With r2SCAN, we obtain for the (11-20) surface of Cd4ZnTe5 in R3m (6.8 Å film) a mean distance to the nearest neighbour of 2.738 Å, a distance between the film's outermost nuclei of 5.050 Å and a shortest distance between two atoms of 2.585 Å.
With r2SCAN, we obtain for a (001)-oriented B20 manganese monosilicide surface in P2_13 (8.9 Å thick) a density of states within about 0.2 eV of the Fermi level of 0.561 states/eV per atom, a spin polarisation near the Fermi level of 8.46 % and a largest spin moment on one atom of 3.210 μB.
Calculations on Sb substituting for Zn in InGaZnO4 in R3m (1 in 4) with LDA (remark: doubtful: it includes the strain energy of another functional's geometry) yield a substitution energy of 3.2 eV.
Calculations on a neutral Mg-on-Al antisite (Mg_Al) (site 2 of 2) in MgAl3B8 in Pmmm (48-site supercell, all Δμ = 0 relative to the elemental phases) with r2SCAN yield a formation energy of -0.7 eV.
With PBE+D4, we obtain for cubic gallium phosphide a longitudinal speed of sound in a polycrystal of 6.144 km/s, a transverse speed of sound in a polycrystal of 3.586 km/s and an elastic Debye temperature of 436.0 K. Experimentally, it has a longitudinal speed of sound of 6.32 km/s (298 K), a transverse speed of sound of 3.75 km/s and a Debye temperature of 445 K (cubic, 300 K).
Calculations on a (110)-oriented Sc2PtLi surface in Fm-3m (7.0 Å thick) with MACE-MPA-0 (machine-learned potential) yield a surface energy of 1.0 J/m².
With PBE, we obtain for F substituting for O (2-fold site) in Al2H3P3O9 in P63/m (1 in 18) a substitution energy of 2.0 eV.
Calculations on an Al dopant on a Zn site (Al_Zn) (site 1 of 3) in Ag3Zn3Sn2 in Pm (16.7% Al-doped, at a (010) biaxial strain of -0.5% (ordered structure's axes)) with PBEsol yield a density of states within about 0.4 eV of the Fermi level of 0.302 states/eV per atom.
With PBEsol, we obtain for A-type yttria a formation energy of -3.7 eV per atom. Experiment gives Y2O3 (cubic, Ia-3) a formation enthalpy of -455.4 kcal/mol (298 K).
With PBEsol, we obtain for ScTaMnCo in P4mm a volume of 14 Å³ per atom.
With LDA, we obtain for BiSbBr6 in C2 a bulk modulus of 16 GPa.
With LDA, we obtain for Sn4Si4C5Ge3 in Pm (remark: doubtful: it includes the strain energy of another functional's geometry) a formation energy of 0.5 eV per atom.
With PBEsol, we obtain for a sheet of SnSSe a theoretical band gap of 0.9 eV.
With PBE, we obtain for GaAl2As3 in Imm2 a lattice constant a of 4.068 Å, a lattice constant b of 12.19 Å, a lattice constant c of 5.740 Å, a density of 4.066 g/cm³, a mean distance to the nearest neighbour of 2.485 Å and a shortest distance between two atoms of 2.482 Å.
With HSE03, we obtain for a 2D sheet of ordered GaSe0.5S0.5 (remark: doubtful: it includes the strain energy of another functional's geometry) an energy of mixing from GaSe and GaS as such sheets of 4.525 meV/atom.
Calculations on ordered GaAs0.25P0.75 in P-43m with GW (G0W0 from PBEsol) yield a theoretical band gap of 1.6 eV. Measurements on GaAs0.25P0.75 (alloy, F-43m) find a band gap of 2.12 eV (300 K, indirect, single-crystal epitaxial film, optical measurement).